{"compound": "amorphous Ge27As18Se55", "method": "r2SCAN with HSE06's shift", "remark": "a learned potential made the glass; this method failed a lab check: Tauc gap, between like materials", "calculated Tauc band gap [eV]": 1.491}